Computed values

compound	symmetry	system	functional	result
KVTeO$_5$	#14	-	r2SCAN+rVV10	net spin moment 0.00 Bohr magnetons per atom
AlTi$_{36}$N$_{40}$	#81	-	DFT-r2SCAN	density 5.12 g cm⁻³; signed distance to the hull of all other phases (positive above) 9 meV per atom; atomisation energy per atom 6.61 eV/atom; density of states at the Fermi level 0.33 per eV per atom
Nb5Ge3	I4/mcm	-	DFT-r2SCAN	atomic volume 16.7 Å³ per atom
Ta$_8$Nb$_4$N$_{11}$	#166	-	DFT-r2SCAN	atomic volume 11.1 Å³ per atom
CsLaSi$_2$Te$_2$O$_{12}$	#147	-	DFT-HSE06	calculated minimum direct band gap 5.57 eV
Na2LaNiGa2Al19O35	P-1	-	DFT-r2SCAN	density 3.93 g cm⁻³; atomisation energy per atom 6.14 eV/atom
SrMg$_2$Ni$_9$	#127	-	DFT-r2SCAN	maximum on-site magnetic moment 0.68 μ_B; saturation magnetisation μ_0M_s 0.33 T; magnitude of the spin polarization at the Fermi level 38 %; energy of the lowest non-ferromagnetic order relative to the ferromagnetic state 12 meV per magnetic atom
K$_4$Ta$_2$Se$_9$	#2	-	DFT-r2SCAN	calculated E$_g$ 1.75 eV
PdAu$_{10}$ZnTl$_6$As$_4$P$_8$	#6	-	DFT (LDA)	net spin moment 0.00 Bohr magnetons per atom
K$_3$W$_2$O$_7$	#139	-	DFT-r2SCAN	shear modulus 61 GPa; Young's modulus 156 GPa
Ca$_2$Sc$_2$O$_5$	#63	-	PBE0	net spin moment 0.00 Bohr magnetons per atom
Mg$_3$Mo$_7$O$_{24}$	#167	-	r2SCAN+U	atomic volume 16.0 Å³ per atom
Hf$_2$ZrO	#9	-	DFT-r2SCAN	net spin moment 0.00 Bohr magnetons per atom
TiTaOs2	Fm-3m	(111) surface	DFT-r2SCAN	surface energy γ 2.82 J/m²
NiRh2Zn	Fm-3m	-	DFT-r2SCAN	net spin moment 0.57 Bohr magnetons per atom
CrCoB	Pnma	-	DFT-PBEsol	atomic volume 8.8 Å³ per atom